PBE run on Hf7ZrC8 (space group C2/m, no. 12) finished: lattice parameter a = 10.43 Å, b = 4.664 Å, c-axis length = 9.329 Å, mass density = 11.76 g cm⁻³, average nearest-neighbor distance = 2.328 Å, ∠(a, c) of the conventional cell = 116.6 deg
PBEsol run on Ba2ScNbS6 (space group Fm-3m) finished: formation energy per atom = -1.7 eV/atom
PBE run on TiTaRu2 (space group P4/mmm, no. 123), external pressure of 2 GPa finished: calculated band-gap energy = 0.0 eV
PBE run on Ba3ZrTi2O9 (space group Cmmm), -0.8% uniaxial strain along [100] finished: distance from oxygen to the furthest atom in its first coordination sphere = 2.120 Å, average Poisson strain = 0.187 %